Simulation summary

When In_C at the (111) intrinsic stacking fault in cubic C (carbon) (Fd-3m) (0 charge state, its own carrier present, heavy-doping regime) is calculated with PBEsol on r²SCAN geometries (remark: not checked against measurements), the segregation energy at the site closest to the fault plane (negative = bound) is -0.958 eV.
When Mo substituting for one Co atom in the top layer of Co/Si-terminated CoSi2(110) is calculated with r²SCAN+rVV10 on rescaled rev-vdW-DF2 geometries (remark: the same calculation in rev-vdW-DF2 missed its lab check on pure metals; reference state: metastable, as the impurity lies lower away from the site), the impurity segregation energy, E(this site) − E(same site type 3.8 Å deep) is -1.00 eV.